Calculated properties

formula & symmetry & method & energy of formation [eV per atom] \\
\hline
TiPdPtGa & I-4m2 & r2SCAN meta-GGA & -0.79 \\
ZnIn5 & Cmmm & r2SCAN meta-GGA & 0.06 \\